DFT results

formula, space group, functional, remark, calculated band gap [eV], expt.
hexagonal Na6CoSe4, No. 186, DFT-r2SCAN, -, 1.75, -
Ba(VO)2(HSeO3)2(SeO3)2, P21/c, DFT-HSE06, -, 3.72, -
hexagonal calcium fluorovanadate (Ca5V3O12F), No. 176, DFT-HSE06, -, 5.55, -
Cs3La2DyTe6, C2/m, r2SCAN+rVV10, 4f levels left out, 1.78, -
triclinic NiPt, No. 1, DFT-r2SCAN, -, 0.00, "Pt0.5Ni0.5 (alloy, disordered fcc, Fm-3m): band gap 0 eV (a metal, no gap)"
monoclinic FrV2Br6, No. 12, DFT-HSE06, -, 1.14, -
orthorhombic SrPdS2, No. 63, DFT-HSE06, -, 1.45, -
orthorhombic Cs2SnP2, No. 72, DFT-HSE06, -, 2.09, -
orthorhombic NbCo5, No. 65, DFT-HSE06, -, 0.00, -
TiMn3Ir2Al2, P-4m2, DFT-r2SCAN, -, 0.00, -
lanarkite (monobasic lead sulfate), -, DFT-HSE06, -, 4.30, -
monoclinic Pd8SnTe2, No. 12, DFT-HSE06, -, 0.00, -
Fe2Nb2O7, C2/m, DFT-HSE06, -, 2.43, -
monoclinic C13H19NO4, No. 4, DFT-HSE06, -, 4.85, -
VSn, I4/mmm, DFT-r2SCAN, -, 0.00, -
tetragonal SrMnP, No. 129, DFT-HSE06, -, 0.00, -
orthorhombic Na4TaN3, No. 73, DFT-r2SCAN, -, 2.08, -
rhombohedral Ag6MgF8, No. 148, DFT-HSE06, -, 2.35, -
tetragonal potassium chromium trifluoride, -, DFT-HSE06, -, 3.50, -
tetragonal BaMgIrSi, No. 129, DFT-r2SCAN, -, 0.00, -
Sr2Au7Bi, P-4m2, DFT-r2SCAN, -, 0.00, -
triclinic Cu2RhTeO6, No. 2, DFT-r2SCAN, -, 0.32, -
cubic EuGaF6, No. 225, DFT-HSE06, -, 5.11, -
cubic triiron aluminide (Fe3Al), No. 223, DFT-r2SCAN, -, 0.00, "Fe3Al (Fm-3m): band gap 0 eV (metallic, no gap)"
hexagonal Ba(BF4)3, No. 176, DFT-r2SCAN, -, 0.00, -
monoclinic Hg3TaSe2F6, No. 12, DFT-HSE06, -, 0.55, -
tetragonal Ta4Rh5In, No. 123, DFT-r2SCAN, -, 0.00, -
In3Ga11, Immm, DFT-r2SCAN, -, 0.00, -
rhombohedral Na2AgYBr6, No. 146, DFT-HSE06, -, 4.60, -
KNa2SmI6, R3, DFT-HSE06, 4f levels left out, 4.39, -
trigonal CsKMoBr6, No. 149, DFT-HSE06, -, 1.47, -
monoclinic strontium hafnium sulfide (SrHfS3), No. 11, DFT-HSE06, -, 1.84, -